First-principles data

We ran r²SCAN+rVV10 on the ligand transfer F* + Htfac → tfac* + HF (tfac = trifluoroacetylacetonate), which hands tfac to a top Si atom (originally bonded to 3 O and 1 F) on alpha-cristobalite SiO<sub>2</sub> (101) surface bearing 4.9 F per square nanometre (1.63 nm² cell) and found that its Bader charge of the reacting Si atom at the transition state is 3.37 e, its Bader charge of the reacting F atom at the transition state is -0.80 e and its Bader charge of the reacting H atom at the transition state is 0.70 e.